DFT results

Within LDA, La5YSc2O12 (P1) (remark: doubtful: it includes the strain energy of another functional's geometry) is found to have a formation energy of -3.8 eV per atom.
Within SCAN+rVV10, Sr6Ir3Zn2Cd (Cm) (remark: doubtful: it includes the strain energy of another functional's geometry) is found to have a formation energy of -0.3 eV per atom.
Within SCAN+rVV10, Sc2TiRh3 (P4/mmm) (remark: doubtful: it includes the strain energy of another functional's geometry) is found to have a formation energy of -1.1 eV per atom.
In5B2PSb6 (R3m) was studied in PET-OMat-S (machine-learned potential), where its formation energy equals 0.2 eV per atom.
Lu5In (P4/mmm) was studied in vdW-DF2, where its formation energy equals -0.1 eV per atom.
Within PBEsol, CaIn2O4 (P21/m) is found to have a formation energy of -2.0 eV per atom.
Within vdW-DF-cx, SrV2PdO8 (P-3) is found to have a formation energy of -2.2 eV per atom.
AgIn3P2Te2 (P-4m2) was studied in r2SCAN, where its formation energy equals -0.3 eV per atom.
Li3MoO3F3 (R3) was studied in LDA, where its formation energy equals -2.8 eV per atom.
Within r2SCAN, Li2TlI3 (P-4m2) is found to have a formation energy of -1.3 eV per atom.
Within LAK, V2NbSb (Ama2) (remark: doubtful: it includes the strain energy of another functional's geometry) is found to have a formation energy of -0.2 eV per atom.
Within PBEsol, LiNbO3-type ZnGeO3 is found to have a formation energy of -1.6 eV per atom.
In3Te (R-3m) was studied in r2SCAN, where its formation energy equals -0.2 eV per atom.
Within LDA, Al2Te5 (Cmc21) (remark: doubtful: it includes the strain energy of another functional's geometry) is found to have a formation energy of -0.3 eV per atom.
Within PET-OMat-S+D3(BJ) (machine-learned potential), ZnSiPBi (I212121) is found to have a formation energy of 0.1 eV per atom.
Within r2SCAN, InAlAsSb (P2221) is found to have a formation energy of -0.3 eV per atom.
Within PET-OMAD-S (machine-learned potential), Cs2SrMg2S4 (C2/m) is found to have a formation energy of -1.6 eV per atom.
Within r2SCAN, NaBa2O6I (Fm-3m) is found to have a formation energy of -2.0 eV per atom.
Li7Sb (P-6m2) was studied in r2SCAN, where its formation energy equals -0.3 eV per atom.
Within WC, A15 Ti3Au (remark: doubtful: it includes the strain energy of another functional's geometry) is found to have a formation energy of -0.4 eV per atom.
Within optB86b-vdW, ZrCu2Ga (P4/mmm) is found to have a formation energy of -0.2 eV per atom.
LiAuH2 (R-3m) was studied in PET-MAD-S 1.6 (machine-learned potential), where its formation energy equals -0.2 eV per atom.
Within r2SCAN+D3(BJ), KRbPdH2 (Cmcm) is found to have a formation energy of -0.3 eV per atom.
Al4SbAs3 (Pm-3m) was studied in PBEsol, where its formation energy equals -0.1 eV per atom.